First-principles data

As$_2$Au$_4$CsRb (space group F222) by r2SCAN => strong-absorption onset (α = 10 μm⁻¹) 1.514 eV, RI at 193 nm 1.418, imaginary refractive index (193 nm) 1.104
rock-salt potassium bromide (space group Fm$\bar{3}$m) by PBEsol => strong-absorption onset (α = 10 μm⁻¹) 5.256 eV, spectral reflectance at 589 nm 7.318 %, RI at 589 nm 1.742, imaginary refractive index (589 nm) 0.000, RI at 193 nm 2.406, imaginary refractive index (193 nm) 0.645; vs measured: refractive index 1.53 (infrared window)
BiLiNa$_2$O$_4$ (space group Fmmm) by DD-r2SCANH => strong-absorption onset (α = 10 μm⁻¹) 3.840 eV, spectral reflectance at 589 nm 10.56 %, RI at 589 nm 1.963, imaginary refractive index (589 nm) 0.000, RI at 193 nm 1.796, imaginary refractive index (193 nm) 0.266
CsNaGeF6 (space group C2) by DD-r2SCANH => strong-absorption onset (α = 10 μm⁻¹) 13.22 eV, spectral reflectance at 589 nm 1.537 %, RI at 589 nm 1.283, imaginary refractive index (589 nm) 0.000, RI at 193 nm 1.309, imaginary refractive index (193 nm) 0.000
Mg$_3$SSe$_3$Sn (space group Cm) by OFR2 => strong-absorption onset (α = 10 μm⁻¹) 2.225 eV, spectral reflectance at 589 nm 36.16 %, RI at 589 nm 4.008, imaginary refractive index (589 nm) 0.174, RI at 193 nm 1.964, imaginary refractive index (193 nm) 1.808
AlInPt$_4$Sb$_2$Ti$_4$ (space group I$\bar{4}$) by r2SCAN => strong-absorption onset (α = 10 μm⁻¹) 1.547 eV, spectral reflectance at 589 nm 55.99 %, RI at 589 nm 4.780, imaginary refractive index (589 nm) 3.168, RI at 193 nm 1.660, imaginary refractive index (193 nm) 2.391
Al$_2$AsIn$_4$P$_2$Sb$_3$ (space group Pm) by PBEsol => strong-absorption onset (α = 10 μm⁻¹) 1.652 eV, spectral reflectance at 589 nm 41.12 %, RI at 589 nm 4.205, imaginary refractive index (589 nm) 1.215, RI at 193 nm 0.860, imaginary refractive index (193 nm) 2.263
mercuric sulfide (HgS) (space group Pmn2$_1$) by r2SCAN => strong-absorption onset (α = 10 μm⁻¹) 1.990 eV, spectral reflectance at 589 nm 32.37 %, RI at 589 nm 3.534, RI at 193 nm 1.764, imaginary refractive index (193 nm) 1.588; vs measured: HgS (red, hexagonal, P3121): refractive index 3.2 (at 589 nm, higher of two listed values)